Computed values

formula  symmetry  theory  stiffness coefficient c11 [GPa]  stiffness coefficient c12 [GPa]  stiffness coefficient c13 [GPa]  stiffness coefficient c22 [GPa]  stiffness coefficient c23 [GPa]  stiffness coefficient c33 [GPa]
Ti6Ru5Ir  No. 71  r2SCAN  386  129  188  445  128  386